DFT results

Y2AsBi (P4/nmm); DFT-HSE06; cell volume per atom: 32.0 Å³/atom
WHfS3Se (P3m1); r²SCAN+rVV10; cell volume per atom: 20.7 Å³/atom